When HfN<sub>9</sub>Nb<sub>8</sub> (C2) (middle pair) is calculated with PBEsol, the computed maximum bandgap in the neighbourhood of the Fermi energy is 0.287 eV and the computed E<sub>gap</sub> (HOMO-LUMO) is 0.000 eV.

When Sb on the Sn site (SbSn) in O<sub>4</sub>SnZr (Cmmm) (1 in 4) is calculated with PBEsol, the computed maximum bandgap in the neighbourhood of the Fermi energy is 1.020 eV and the computed E<sub>gap</sub> (HOMO-LUMO) is 0.000 eV.

We ran HSE06@PBE on a neutral Se vacancy (VSe) (site 3 of 4) in ordered W<sub>0.75</sub>Mo<sub>0.25</sub>Se<sub>2</sub> (P-6m2) (36-atom cell) and found that its computed maximum bandgap in the neighbourhood of the Fermi energy is 1.223 eV and its computed E<sub>gap</sub> (HOMO-LUMO) is 1.223 eV.

We ran HSEsol on GeO<sub>8</sub>Ti<sub>2</sub>Zr (Pm) and found that its computed maximum bandgap in the neighbourhood of the Fermi energy is 4.469 eV and its computed E<sub>gap</sub> (HOMO-LUMO) is 4.469 eV.